Computed values

## AuGaBr₄ in No. 12
PET-OMat-S+D3(BJ) (machine-learned potential) results
formation energy: -0.69 eV/atom

## KLaHf₂O₆ in No. 123, at 3 GPa
PBEsol results
lowest optical phonon at the zone centre (negative if imaginary): -46.49 cm⁻¹

## Sc2Ti2O7 in Fd-3m
PBEsol results
electron effective mass: 1.08 m_e

## MnCrP₈ in No. 5
AM05 results
volume: 14.6 Å³/atom